Task: estimate the GGA-PBEsol result for perovskite SrZrO3 ((001) film at +1% biaxial strain, space group Pnma) (remark: not checked against measurements).
Answer: calculated band gap 3.73 eV

Q: What does HSE06 on r²SCAN+rVV10 geometries give for La-doped monoclinic Hf0.5Zr0.5O2 (P21/c) with La on 6.25% of cation sites and charge-compensating vacancies on 1.56% of O sites (clamped to the polar phase's (111) plane at +1% biaxial strain, in its own lowest orientation, one quasi-random Hf15Zr15La2O63 cell) (remark: not checked against measurements)?
A: The calculated band gap (counting any defect levels) is 5.04 eV.

Task: estimate the HSE06 on r²SCAN+rVV10 geometries result for magnesium- and silicon-codoped wurtzite GaN, with 8.33% and 8.33% of cation sites occupied, respectively (stress-free, one quasi-random Ga40Mg4Si4N48 cell, uniform polarization reversal through the layered hexagonal structure).
Answer: calculated band gap (at the transition state) 2.80 eV

Task: estimate the GGA-PBEsol result for ZnO:Mg (layered hexagonal, planarity enforced, 25% of cation sites, adjacent (0001) planes filled sequentially) (stress-free, Zn36Mg12O48 cell) (remark: the same calculation in HSE06 missed its lab check).
Answer: calculated band gap (counting any defect levels) 1.07 eV

Q: What does r²SCAN+rVV10 give for antipolar Pbca-Hf0.5Zr0.5O2 with 3.12% of the host cations replaced by carbon (stress-free, one quasi-random Zr16Hf15CO64 cell) (remark: not checked against measurements)?
A: The calculated band gap (counting any defect levels) is 4.06 eV.

Q: What does HSE06 on r²SCAN+rVV10 geometries give for tetragonal P42/nmc ZrO2 with Y and Nb substituting 12.5% and 12.5% of the cations, respectively (stress-free, one quasi-random Zr24Y4Nb4O64 cell) (remark: not checked against measurements)?
A: The calculated band gap (counting any defect levels) is 4.85 eV.

Q: What does r²SCAN+rVV10 give for a 90° (101) domain wall with head-to-tail polarization in ferroelectric Pca2_1 Hf0.75Zr0.25O2 (a twin that exchanges a and c, by the operation (c,-b,a), cations ordered with one Zr in each 12-atom cell) (remark: not checked against measurements)?
A: The calculated band gap (of a single domain, on the supercell's k-mesh) is 4.66 eV, the calculated band gap (with the walls, on the supercell's k-mesh) is 4.33 eV, the VBM shift relative to a single domain is 0.30 eV, the conduction band edge relative to a single domain's is -0.04 eV and the size of the potential step across the wall is 0.23 eV.

Q: What does HSE06 on r²SCAN+rVV10 geometries give for polar orthorhombic HfO2 (space group 29) with cation-site Yb at 12.5% and compensating O vacancies on 3.12% of the O sublattice (stress-free, one quasi-random Hf28Yb4O62 cell, uniform polarization reversal with the polar and spacer layers swapping roles) (remark: 4f levels left out)?
A: The calculated band gap (at the transition state) is 5.59 eV.

Task: estimate the r²SCAN+rVV10 result for lutetium-doped Al0.83Sc0.17N, hexagonal BN-like polymorph with planarity enforced, 16.7% cation-site doping (stress-free, one quasi-random Al32Sc8Lu8N48 cell) (remark: the same calculation in HSE06 missed its lab check).
Answer: calculated band gap (counting any defect levels) 1.97 eV

Q: What does HSE06 on r²SCAN+rVV10 geometries give for non-polar orthorhombic (Pbcn) HfO2 with Gd on 6.25% of the cation sites, Ce on 3.12% of the cation sites and compensating vacancies on 1.56% of the O sites (stress-free, one quasi-random Hf29Gd2CeO63 cell) (remark: not checked against measurements; 4f levels left out)?
A: The calculated band gap (counting any defect levels) is 4.02 eV.

Q: What does HSE06 on r²SCAN+rVV10 geometries give for rutile TiO2 with 2 In for Ti and 2 interstitial H in 8 formula units (lowest arrangement found, stress-free, space group Ima2) (remark: not checked against measurements)?
A: The calculated band gap is 3.84 eV.

Task: estimate the r²SCAN result for polar orthorhombic HfO2 (space group 29) with cation-site Sm at 18.8% and compensating O vacancies on 4.69% of the O sublattice (stress-free, one quasi-random Hf26Sm6O61 cell) (remark: not checked against measurements; the polar phase is strongly distorted; 4f levels left out).
Answer: calculated band gap (counting any defect levels) 4.31 eV

Q: What does HSE06 on r²SCAN+rVV10 geometries give for gadolinium-doped tetragonal ZrO2 (space group P42/nmc) with Gd on 6.25% of its cation sites and compensating vacancies on 1.56% of its O sites (clamped to the polar phase's (111) plane at +2% biaxial strain, in its own lowest orientation, one quasi-random Zr30Gd2O63 cell) (remark: not checked against measurements; the tetragonal cell is distorted, and is tetragonal only on average; 4f levels left out)?
A: The calculated band gap (counting any defect levels) is 5.56 eV.

Q: What does HSE give for P42/nmc tetragonal HfO2 containing 12.5% tin on the metal sites (stress-free, one quasi-random Hf28Sn4O64 cell) (remark: not checked against measurements; the tetragonal cell is distorted, and is tetragonal only on average)?
A: The calculated band gap (counting any defect levels) is 5.60 eV.

Q: What does HSE give for polar orthorhombic (Pca21) HfO2 with Y on 6.25% of the cation sites and Ta on 6.25% of the cation sites (stress-free, one quasi-random Hf28Y2Ta2O64 cell) (remark: not checked against measurements)?
A: The calculated band gap (counting any defect levels) is 5.42 eV.

Q: What does r²SCAN give for Sc/W co-substituted Hf0.5Zr0.5O2 (monoclinic, P21/c) with cation fractions of 6.25% and 3.12%, respectively (stress-free, one quasi-random Zr15Hf14Sc2WO64 cell) (remark: not checked against measurements)?
A: The calculated band gap (counting any defect levels) is 2.82 eV.